Crystal & Space group & System & Method & Directional harmonic mean hole mass ⟨1/m$_h$*⟩⁻¹ [m0] \\
\hline
CuAg$_3$Hg$_2$Si$_2$S$_8$ & No. 1 & at p = 1.5 GPa & PBEsol & 0.505 \\